Compound & Symmetry & System & Functional & Remark & Result \\
\hline
Ga$_{3}$AlN$_{4}$ & Pmm2 & neutral missing Ga atom (site 1 of 2), 32-atom cell & AK13 & - & net spin magnetic moment per cell 3.001 μB; maximum spin magnetic moment on a single atom 0.564 μB \\
Ga$_{4}$B$_{3}$P$_{7}$ & Cm & neutral missing P atom (site 6 of 7), 42-atom cell & r2SCAN+D3(BJ) & - & net spin magnetic moment per cell 1 μB; maximum spin magnetic moment on a single atom 0.328 μB \\
B$_{4}$PAsSb$_{2}$ & I$\bar{4}$2m & neutral missing B atom, 32-atom cell & HSE06 & doubtful & net spin magnetic moment per cell 0.250 μB; maximum spin magnetic moment on a single atom 0.049 μB \\
RbNbAsO$_{5}$Cl & P4/nmm & neutral missing O atom (1-fold site), 36-atom cell & PBEsol & - & net spin magnetic moment per cell 2 μB; maximum spin magnetic moment on a single atom 0.977 μB \\
W$_{2}$CrSe$_{4}$Te$_{2}$ & P3m1 & Se-site Bi (site 1 of 4), 1 in 16 & SCAN & doubtful: the moment doesn't fit the electron count, so bands are partly filled on this k-mesh & net spin magnetic moment per cell 10.71 μB; maximum spin magnetic moment on a single atom 3.138 μB \\
Al$_{4}$N$_{3}$P & Pm & neutral F interstitial, 32-atom cell & PBEsol & doubtful & net spin magnetic moment per cell 0.321 μB; maximum spin magnetic moment on a single atom 0.054 μB \\
Sn$_{3}$Br$_{2}$I$_{4}$ & P$\bar{3}$m1 & neutral Li interstitial, 36-atom cell & MS1 & doubtful & net spin magnetic moment per cell 0.334 μB; maximum spin magnetic moment on a single atom 0.058 μB \\
SrGa$_{2}$B$_{2}$O$_{7}$ & R32 & Ga-site Ge, 25% Ge & PBEsol & doubtful & net spin magnetic moment per cell 0.440 μB; maximum spin magnetic moment on a single atom 0.073 μB \\
In2Ga5As6Sb & Imm2 & neutral As vacancy (site 6 of 6), 28-atom cell & LDA & doubtful & net spin magnetic moment per cell 0.277 μB; maximum spin magnetic moment on a single atom 0.045 μB \\
Rb$_{2}$SeCl$_{6}$ & Fm$\bar{3}$m & Se-site W, 1 in 4 & N12 & - & net spin magnetic moment per cell 1.999 μB; maximum spin magnetic moment on a single atom 1.437 μB \\
BaSrPBr & R3m & neutral Sr vacancy, 28-atom cell & PBEsol & - & net spin magnetic moment per cell 2 μB; maximum spin magnetic moment on a single atom 0.172 μB \\
nickel oxide (NiO) & R$\bar{3}$m & O-site S, 1 in 14 & CAM-B3LYP & - & net spin magnetic moment per cell 0.000 μB; maximum spin magnetic moment on a single atom 1.708 μB \\
Sr$_{2}$AsCl & R$\bar{3}$m & neutral As on the Cl site, 28-atom cell & r2SCAN & doubtful: the moment doesn't fit the electron count, so bands are partly filled on this k-mesh & net spin magnetic moment per cell 1.857 μB; maximum spin magnetic moment on a single atom 0.503 μB \\
In3Al3P4Sb2 & P1 & neutral Sb interstitial, 48-atom cell & mTASK & - & net spin magnetic moment per cell 1 μB; maximum spin magnetic moment on a single atom 0.229 μB \\
ZnVF$_{5}$ & C2/c & neutral missing F atom (site 2 of 3), 28-atom cell & r2SCAN+rVV10 & - & net spin magnetic moment per cell 9 μB; maximum spin magnetic moment on a single atom 2.164 μB \\
Fr$_{2}$PdBr$_{6}$ & Fm$\bar{3}$m & neutral missing Fr atom, 36-atom cell & LDA & doubtful & net spin magnetic moment per cell 0.997 μB \\